When monoclinic Sb$_{3}$PoBr$_{7}$ (Cm, No. 8) is calculated with r2SCAN+rVV10, the exfoliation energy is 13.4 meV/Å², the exfoliation energy is 71 meV/atom, the layer step in vacuum level is 0.56 eV and the layer thickness between outermost nuclei is 3.80 Å.